Task: estimate the ωB97X-D3(BJ) result for gaseous HfCl4(NH3)⁺ (doublet, cation of: amminetetrachlorohafnium).
Answer: ∠(Cl–Hf–N)_max 146 deg

Q: What does ωB97X-D3(BJ) give for gaseous HfCl3(NH3) (name: amminetrichlorohafnium)?
A: The ∠(Cl–Hf–N)_max is 146 deg.

Task: estimate the ωB97X-D3(BJ) result for gaseous HfCl3(NSi2H6) (name: trichloro(disilylamido)hafnium).
Answer: ∠(Cl–Hf–N)_max 112 deg

Q: What does ωB97X-D3(BJ) give for gaseous HfCl3(NEt2) (name: trichloro(diethylamido)hafnium)?
A: The ∠(Cl–Hf–N)_max is 108 deg.